Computed values

compound, system, theory, Bader charge of Mn [e], Hirshfeld moment of Mn [μB], net spin moment [μB], shortest Mn-H distance [Å], shortest Mn-N distance [Å], shortest Mn-B distance [Å]
"free-standing h-BN monolayer with one hexagonal ring removed and its 6 rim atoms each terminated with one H, plus one Mn adatom", at the relaxed adatom position, r²SCAN+rVV10, 0.07, 5.03, 5, 3.44, 4.03, 4.06